otherwise H-saturated Ge(110), reaction F* + H* → HF(g) (recombinative desorption) at two bonded surface atoms (Ge-F and Ge-H), in-plane supercell area 1.36 nm²
functional: transition-state theory on r²SCAN+rVV10
remark: this method missed its lab check on barriers
log₁₀ of the first-order rate constant for barrier crossing at 300 °C, in s⁻¹: -4.7
log₁₀ of the first-order rate constant for barrier crossing at 400 °C, in s⁻¹: -2.0
log₁₀ of the first-order rate constant for barrier crossing at 500 °C, in s⁻¹: -0.1

reaction Mo(CH2CHCH2)Cp(CO)2* → Mo(CH2CHCH2)Cp(CO)* + CO* on Mo(110) precovered with 9.1 NH per nm², slab cell with a surface area of 1.75 nm²
functional: harmonic transition-state theory on RPBE//rev-vdW-DF2
remark: the layer has a lower arrangement that the search missed; may be too fast, as any rise to the separated fragments isn't counted; the reactant is unbound in this method, so this means little
log10 k_f(200 °C) in s⁻¹: 3.3
log10 k_f(300 °C) in s⁻¹: 5.1
log10 k_f(400 °C) in s⁻¹: 6.4

heavily magnesium-doped 3C-SiC (F-43m, doping concentration 3.0×10²¹ cm⁻³, 6.25% C-site substitution), periodically repeated neutral impurity with 3m point symmetry, at the pure host's r2SCAN lattice constants, SOC not included
functional: TASK on r²SCAN geometries
remark: not checked against measurements; another form is close in energy, and other methods may prefer it
shift on doping of the fourth-lowest level into which the valence band edge splits: 1.995 eV
spectral weight of the fourth-lowest level into which the valence band edge splits: 8 %

pristine (010) facet of β-phase Ga₂O₃, etch step SF4(g) → F (on 2 Ga) + SF3 (on 1 O) (SF4 breaking its S-F bond), A_cell = 1.37 nm²
functional: r²SCAN+rVV10
remark: not checked against measurements; the surface is metastable, as it has a lower form
reaction energy from separated reactants to product: -2.36 eV

bulk GaF3 [R-3c], etch reaction GaF3(s) + 2 C2H6(g) → GaF(C2H5)2(g) + 2 HF(g)
functional: RPBE//r²SCAN+rVV10
remark: only r2SCAN+rVV10 has a lab check's verdict
energy of the overall reaction per atom removed: 2.83 eV

Pt/Ag(111) (single adatom, B step, triangular microfacet)
functional: PBEsol
remark: the same calculation in r2SCAN+rVV10 missed its lab check on metal adatoms; the adatom is metastable, as it's lower once it enters or rearranges the surface
adatom binding energy at the foot of the step, relative to the free atom (negative if bound): -5.292 eV

gaseous Ti(NMe2)3(OSiH3), name: tris(dimethylamido)(siloxo)titanium
functional: ωB97X-D3(BJ)
ZPVE: 7.519 eV

molybdenite (molybdenum disulfide) [P6₃/mmc], Cl–N complex (ClS–NS), 2H polytype, at the measured lattice, charge 0, C3v symmetry, local vibrational mode: the highest of 3, 2-fold degenerate
functional: r²SCAN
change in harmonic vibrational frequency on ¹⁵N labelling of the ¹⁴N atom of the defect: -18.4 cm⁻¹

a-In–Ga–Zn–O with cation ratio In:Ga:Zn = 1:3:6, Zn atom (with a share of the trapped electrons; neighbours O at 1.93, 2.06 and 2.09 Å; nearest metal Ga at 2.47 Å; 1.67 Å from the defect) at an O vacancy holding one H (charge -1; as H on metal; the missing O was bonded to 1 Ga and 3 Zn; nearest metals Zn at 1.7 Å, Ga at 1.8 Å, Zn at 2.1 Å, Zn at 2.1 Å and Ga at 3.4 Å)
functional: r²SCAN
remark: not checked against measurements; a learned potential made the glass; it may ionize in a larger cell; metals trap two of the electrons, and in HSE06 such forms are almost never as stable as charge +1; without the cell's charged background, about 0.2 eV higher per unit of positive charge; with the core hole its sign may differ
initial-state ΔBE(Zn 1s) vs. the Zn mean in the defect-free film: 0.39 eV
initial-state chemical shift of the Zn 1s XPS binding energy from the same atom's defect-free value: 0.37 eV

alpha-alumina, Ga–Mg complex (GaAl–MgAl), charge 0, spin 1/2, about C1 symmetry, nucleus: Ga with 5 O at 1.84 to 2.08 Å, part of the defect, 2.33 Å from the atom with the most spin
functional: r²SCAN on HSE06 geometries
remark: the isotropic part lacks core polarization; in a test radical the isotropic part was over 25% off the all-electron value
Fermi contact term for ⁶⁹Ga: -59.6 MHz
⁶⁹Ga anisotropic hyperfine parameter b (A∥ = a + 2b): 1.61 MHz

substitutional nitrogen (N_O) near the interface in an amorphous SiO₂-on-InGaZnO₄ stack, both layers amorphous, d_int = 1.3 Å (in a-InGaZnO₄, from interface #1)
functional: r²SCAN
remark: one site in one model; a metastable level in HSE06; the glass itself may hold the carrier; includes a wider rearrangement of the stack; an unsure charge correction; its depth differs with its charge; the same calculation in HSE06 missed its lab check
E_t − E_v (+7/+6), a-InGaZnO₄: 1.05 eV
E_t − E_v (+4/+3), a-InGaZnO₄: 0.90 eV
E_t − E_v (+2/+1), a-InGaZnO₄: 1.43 eV

zinc-blende ZnTe, Al–N complex (AlZn–NTe), charge 0, C3v symmetry, atom: the defect's N, with 1 Al and 3 Zn as neighbours
functional: r²SCAN
remark: further local modes may be missing
highest local vibrational mode (LVM) frequency with only this atom allowed to move: 575 cm⁻¹
middle principal Einstein frequency of the atom with the rest of the lattice held fixed: 432 cm⁻¹
Einstein wavenumber along the softest principal axis (all other atoms fixed): 432 cm⁻¹

RuSi [Pm-3m], in biaxial tension in (111), equal strains in the plane, free along its normal
functional: r²SCAN
remark: past the first instability in r2SCAN
mean in-plane Cauchy stress at a biaxial strain of 18%: 36.0 GPa
mean in-plane Cauchy stress at a biaxial strain of 20%: 36.2 GPa
mean in-plane Cauchy stress at a biaxial strain of 22%: 36.1 GPa
mean in-plane Cauchy stress at a biaxial strain of 24%: 35.6 GPa
mean in-plane Cauchy stress at a biaxial strain of 26%: 34.9 GPa

ordered Hf₀.₅Zr₀.₅O₂ [P-1], W dopant on a Zr site (WZr), chemically ordered alloy
functional: r²SCAN
remark: the spin is unsure
unpaired electron count at charge -2: 0.0
unpaired electron count at charge -3: 1

interstitial F near the interface of amorphous HfO2 on amorphous InGaZn4O7, 4.6 Å into the amorphous HfO2 from interface 1, bonded to 2 Hf at charge +1, bonded to 3 Hf at charge -1
functional: HISS
remark: one site in one model; a metastable level in HSE06; includes a wider rearrangement of the stack; involves a charge at which the stack's own anions bond to each other; its depth differs with its charge; the same calculation in HSE06 missed its lab check
E_t − E_v (+1/0), a-InGaZn₄O₇: 2.12 eV

Al–N bond cleavage in Al(NH₂)₂(NH₃)-NHAl(NH₂)₂(NH₃) (a cluster model of AlN) by HF together with H₃O⁺ in aqueous solution, 3 additional explicit water molecules, 1 M preassociated etchant, incoming ligand binds to the metal first
functional: ωB97M-V/C-PCM//B3LYP-D4
remark: this method missed its lab check; includes the metal's uptake of water; the metal may hold too few waters; forms with a further bridge, which can be much lower, were left out
relative Gibbs energy of the pre-reactive complex (25 °C, separated reactants as zero): -421.2 kJ/mol
activation free energy from the separated reactants to the first transition state (Al–F bond formation) at 25 °C: -375.7 kJ/mol
Gibbs free energy of the intermediate (bond intact, new non-water ligand on the metal) relative to the separated reactants at 25 °C: -456.1 kJ/mol
G(TS2) − G(separated reactants) for the Al–N bond-breaking step at 25 °C: -382.0 kJ/mol
ΔG of the product complex vs. separated reactants (25 °C): -475.5 kJ/mol